Calculations on the reaction CH3I* → CH3* + I* on Sc/Si-terminated ScSi(010) (axes c < a < b) with rev-vdW-DF2 yield a transition-state C–I bond length for the bond being broken of 2.49 Å, an imaginary frequency of the transition state (magnitude, rigid slab) of 96 cm-1, a total net Bader charge of the adsorbed species in the TS geometry of -0.54 e and a ZPE correction to the forward barrier of -0.06 eV.